With transition-state theory on r2SCAN-D4//PBE0-D3(BJ), we obtain for the gas-phase reaction Zr(OtBu)4 + H2S → Zr(OtBu)3(SH) + tBuOH (remark: not checked against measurements; the saddle lies below the separated products; the barrier from the reactants' complex may be much higher) a lg(k′/s⁻¹) at 200 °C and 100 Pa coreactant partial pressure, pseudo-first-order of 0.7, a lg(k′/s⁻¹) at 300 °C and 100 Pa coreactant partial pressure, pseudo-first-order of 0.7 and a lg(k′/s⁻¹) at 400 °C and 100 Pa coreactant partial pressure, pseudo-first-order of 0.6.
With transition-state theory on PBE0-D3(BJ), we obtain for the gas-phase reaction Ga(iPr-amd)3 + H2O → Ga(OH)(iPr-amd)2 + HiPr-amd (iPr-amd: N,N'-diisopropylacetamidinato) (remark: not checked against measurements; the barrier from the reactants' complex may be much higher) a lg(k′/s⁻¹) at 200 °C and 100 Pa coreactant partial pressure, pseudo-first-order of -1.4, a lg(k′/s⁻¹) at 300 °C and 100 Pa coreactant partial pressure, pseudo-first-order of -0.8 and a lg(k′/s⁻¹) at 400 °C and 100 Pa coreactant partial pressure, pseudo-first-order of -0.4.
Calculations on the gas-phase reaction SiH2(NEt2)2 + HF → SiH2F(NEt2) + HNEt2 with transition-state theory on ωB97M(2)//PBE0-D3(BJ) (remark: not checked against measurements; the reactants first form a complex; the barrier from the reactants' complex may be much higher) yield a lg(k′/s⁻¹) at 200 °C and 100 Pa coreactant partial pressure, pseudo-first-order of 1.4, a lg(k′/s⁻¹) at 300 °C and 100 Pa coreactant partial pressure, pseudo-first-order of 1.5 and a lg(k′/s⁻¹) at 400 °C and 100 Pa coreactant partial pressure, pseudo-first-order of 1.5.
With transition-state theory on ωB97M(2)//PBE0-D3(BJ), we obtain for the gas-phase reaction Ir(Me-amd)3 + H2O → Ir(OH)(Me-amd)2 + HMe-amd (Me-amd: N,N'-dimethylacetamidinato) (remark: not checked against measurements; the saddle lies below the separated products; the barrier from the reactants' complex may be much higher) a lg(k′/s⁻¹) at 200 °C and 100 Pa coreactant partial pressure, pseudo-first-order of -5.3, a lg(k′/s⁻¹) at 300 °C and 100 Pa coreactant partial pressure, pseudo-first-order of -4.0 and a lg(k′/s⁻¹) at 400 °C and 100 Pa coreactant partial pressure, pseudo-first-order of -3.1.